Crystal, Space group, System, Functional, Remark, Result
cubic ordered In0.25Al0.75P, P-43m, "Sn_{In} defect, ordered alloy, chemical potentials referenced to the elemental phases", HSE06 hybrid DFT, not checked against measurements, formation energy with Fermi level in mid gap 0.55 eV; most stable charge with Fermi level in mid gap 1 e; formation energy with Fermi level at valence band top (charge +1) -0.65 eV
MgAl2O4 spinel, Fd-3m, "Er on Al's site, with the pure elements as reservoirs", rev-vdW-DF2 with HSE06 band edges, the guest's 4f shell is frozen; not checked against measurements, formation energy with Fermi level in mid gap 1.10 eV; most stable charge with Fermi level in mid gap 0.00 e